{"compound": "Al4NP2As", "space_group": "P-4m2, tetragonal", "method": "HSE", "bulk modulus [GPa]": 102}
{"compound": "HfTi2InC", "space_group": "P4/mmm, tetragonal", "method": "HSE", "bulk modulus [GPa]": 160}
{"compound": "rocksaline MgMoN2", "system": "external pressure of 3 GPa", "method": "PET-OMAD-S (machine-learned potential)", "bulk modulus [GPa]": 266}
{"compound": "BaCaZn2Pb2", "space_group": "P-3m1, trigonal", "method": "HSE", "bulk modulus [GPa]": 35}
{"compound": "Ge2MgS2Te", "space_group": "P3m1", "method": "GGA-PBEsol", "bulk modulus [GPa]": 52}
{"compound": "HfZrCoNi", "space_group": "Amm2", "method": "PET-OMat-S (machine-learned potential)", "bulk modulus [GPa]": 148}
{"compound": "Cd4GeS5", "space_group": "I4/mmm", "method": "PET-MAD-S 1.6 (machine-learned potential)", "bulk modulus [GPa]": 77}
{"compound": "FePtNi10", "space_group": "C2/m, monoclinic", "method": "GGA-PBEsol", "bulk modulus [GPa]": 231}
{"compound": "CoNiZn2", "space_group": "P4/mmm, tetragonal", "method": "GGA-PBEsol", "bulk modulus [GPa]": 181}
{"compound": "AlPb", "space_group": "P4/mmm", "method": "GGA-PBEsol", "bulk modulus [GPa]": 53}
{"compound": "Sr3AsCl3", "space_group": "Pm-3m, cubic", "method": "GGA-PBEsol", "bulk modulus [GPa]": 35}
{"compound": "KSiH3", "space_group": "P2_1/m, monoclinic", "method": "PET-OMAD-S (machine-learned potential)", "bulk modulus [GPa]": 13}
{"compound": "TaPt2S5Te", "space_group": "Cm", "method": "rVV10", "bulk modulus [GPa]": 44}
{"compound": "CrVO4-type GaPO4", "space_group": "Cmcm", "method": "r²SCAN", "bulk modulus [GPa]": 125}
{"compound": "Sr2ScSbO6", "space_group": "Fm-3m, cubic", "method": "vdW-DF3-opt1", "bulk modulus [GPa]": 156}
{"compound": "In4GaBP6", "space_group": "C222, orthorhombic", "method": "PET-OMat-S (machine-learned potential)", "bulk modulus [GPa]": 70}